DFT results

r²SCAN+rVV10 predicts that a (210)-cut slab of B1-MgO (Fm-3m) with 16 cationic layers and vacuum on both sides (2 by 1 cell, each surface having taken up 2 HF for every 39 Å²) (remark: not checked against measurements) has a mean cation–anion bond length in cation layer 1 (numbered from the surface, average of the two faces) of 2.002 Å, a mean cation–anion bond length in cation layer 2 (numbered from the surface, average of the two faces) of 2.080 Å, a mean cation–anion bond length in cation layer 3 (numbered from the surface, average of the two faces) of 2.094 Å, a mean cation–anion bond length in cation layer 4 (numbered from the surface, average of the two faces) of 2.086 Å, a mean cation–anion bond length in cation layer 5 (numbered from the surface, average of the two faces) of 2.097 Å and a mean cation–anion bond length in cation layer 6 (numbered from the surface, average of the two faces) of 2.096 Å.

r²SCAN+rVV10 predicts that an unsupported (111) nanosheet comprising 5 cationic layers of m-Hf$_{0.5}$Zr$_{0.5}$O$_{2}$ (P21/c) (layered Hf/Zr ordering, 4 adsorbed HF per face, 49 Å² surface cell) (remark: not checked against measurements; sensitive to the arrangement of H) has a mean bond length in cation plane 1 from the higher-E$_{vac}$ surface of 2.105 Å, a mean bond length in cation plane 2 from the higher-E$_{vac}$ surface of 2.133 Å, a mean bond length in cation plane 3 from the higher-E$_{vac}$ surface of 2.134 Å, a mean bond length in cation plane 4 from the higher-E$_{vac}$ surface of 2.133 Å and a mean bond length in cation plane 5 from the higher-E$_{vac}$ surface of 2.105 Å.

r²SCAN+rVV10 predicts that a slab model of the orthorhombic Pca21 ZrO$_{2}$ (011) surface (free-standing, 6 cation layers) (polar axis [001], coverage of 3 H$_{2}$O per 38 Å² on each face, with 1 H⁺ per 38 Å² shifted from the positive face to the negative face) (remark: not checked against measurements) has a bond length averaged over cation layer 1 counting inward from the face toward which the polarization points of 2.124 Å, a bond length averaged over cation layer 2 counting inward from the face toward which the polarization points of 2.160 Å, a bond length averaged over cation layer 3 counting inward from the face toward which the polarization points of 2.147 Å, a bond length averaged over cation layer 4 counting inward from the face toward which the polarization points of 2.150 Å, a bond length averaged over cation layer 5 counting inward from the face toward which the polarization points of 2.147 Å and a bond length averaged over cation layer 6 counting inward from the face toward which the polarization points of 2.132 Å.

r²SCAN+rVV10 predicts that free-standing TiO$_{2}$ in the rutile structure (P42/mnm, (110) slab, thickness = 6 cation layers) (adsorbate-free) (remark: not checked against measurements) has a mean cation–anion bond length in cation layer 1 (numbered from the surface, average of the two faces) of 1.916 Å, a mean cation–anion bond length in cation layer 2 (numbered from the surface, average of the two faces) of 1.941 Å and a mean cation–anion bond length in cation layer 3 (numbered from the surface, average of the two faces) of 1.947 Å.

r²SCAN+rVV10 predicts that a slab model of the orthorhombic Pca21 HfO$_{2}$ (001) surface (free-standing, 6 cation layers) (polar direction c, O → 2 Cl exchanges at a density of 1 per 26 Å² per surface, face signs follow the as-cut polarization) (remark: not checked against measurements; the film left that phase as it relaxed, and what it became depends on the search) has a bond length averaged over cation layer 1 counting inward from the face toward which the polarization points of 2.155 Å, a bond length averaged over cation layer 2 counting inward from the face toward which the polarization points of 2.108 Å, a bond length averaged over cation layer 3 counting inward from the face toward which the polarization points of 2.113 Å, a bond length averaged over cation layer 4 counting inward from the face toward which the polarization points of 2.110 Å, a bond length averaged over cation layer 5 counting inward from the face toward which the polarization points of 2.106 Å and a bond length averaged over cation layer 6 counting inward from the face toward which the polarization points of 2.159 Å.

r²SCAN+rVV10 gives a free-standing (0001) film of 4 cation layers cut from hexagonal (P-3m1) La2O3 (5 H$_{2}$O adsorbed per side per 53 Å², (2×2) surface unit cell, indices of the 3.9 × 3.9 × 6.1 Å bulk cell) (remark: not checked against measurements; the film left that phase as it relaxed, and what it became depends on the search; the phase may yet survive in DFT) a mean cation–anion bond length in cation layer 1 (numbered from the surface, average of the two faces) of 2.496 Å and a mean cation–anion bond length in cation layer 2 (numbered from the surface, average of the two faces) of 2.455 Å.

r²SCAN+rVV10 predicts that a free-standing (01-12) film of 10 cation layers cut from α (corundum, R-3c) Al2O3 (indexed on a 4.8 × 4.8 × 13.0 Å cell, bare) (remark: not checked against measurements) has a mean cation–anion bond length in cation layer 1 (numbered from the surface, average of the two faces) of 1.852 Å, a mean cation–anion bond length in cation layer 2 (numbered from the surface, average of the two faces) of 1.910 Å, a mean cation–anion bond length in cation layer 3 (numbered from the surface, average of the two faces) of 1.891 Å, a mean cation–anion bond length in cation layer 4 (numbered from the surface, average of the two faces) of 1.898 Å and a mean cation–anion bond length in cation layer 5 (numbered from the surface, average of the two faces) of 1.899 Å.

r²SCAN+rVV10 gives a free-standing (110) film of 10 cation layers cut from zinc blende (F-43m) GaN (indexed on a 4.5 × 4.5 × 4.5 Å cell, bare) (remark: not checked against measurements) a mean cation–anion bond length in cation layer 1 (numbered from the surface, average of the two faces) of 1.868 Å, a mean cation–anion bond length in cation layer 2 (numbered from the surface, average of the two faces) of 1.949 Å, a mean cation–anion bond length in cation layer 3 (numbered from the surface, average of the two faces) of 1.954 Å, a mean cation–anion bond length in cation layer 4 (numbered from the surface, average of the two faces) of 1.948 Å and a mean cation–anion bond length in cation layer 5 (numbered from the surface, average of the two faces) of 1.948 Å.

r²SCAN+rVV10 predicts that a free-standing (110) film of 8 cation layers cut from cubic (fluorite, Fm-3m) CeO2 (with 4 HF taken up on each face per 42 Å² cell) (remark: not checked against measurements) has a mean cation–anion bond length in cation layer 1 (numbered from the surface, average of the two faces) of 2.291 Å, a mean cation–anion bond length in cation layer 2 (numbered from the surface, average of the two faces) of 2.334 Å, a mean cation–anion bond length in cation layer 3 (numbered from the surface, average of the two faces) of 2.351 Å and a mean cation–anion bond length in cation layer 4 (numbered from the surface, average of the two faces) of 2.350 Å.

r²SCAN+rVV10 predicts that a free-standing (11-20) film of 10 cation layers cut from wurtzite (P63mc) AlN (with 1 HF taken up on each face per 27 Å² cell) (remark: not checked against measurements) has a mean cation–anion bond length in cation layer 1 (numbered from the surface, average of the two faces) of 1.806 Å, a mean cation–anion bond length in cation layer 2 (numbered from the surface, average of the two faces) of 1.880 Å, a mean cation–anion bond length in cation layer 3 (numbered from the surface, average of the two faces) of 1.891 Å, a mean cation–anion bond length in cation layer 4 (numbered from the surface, average of the two faces) of 1.887 Å and a mean cation–anion bond length in cation layer 5 (numbered from the surface, average of the two faces) of 1.888 Å.